Computed values

α-MoB2 (P6/mmm), at 12 GPa | GGA-PBEsol | volume change -3.435 %
NaNCO (R3m), under 8 GPa pressure | r²SCAN | volume change -16.47 %